First-principles data

Formula & Space group & System & Method & Electron-phonon resistivity at 300 K [micro-ohm cm] & expt. \\
\hline
rock-salt TiN & Fm-3m & +1% uniaxial strain along [111] & DFT (PBEsol) & 14.6 & unstrained TiN (rock-salt, Fm-3m): resistivity = 25 μΩ cm \\
TaCuNiAl & P4mm & - & r2SCAN meta-GGA & 18.9 & - \\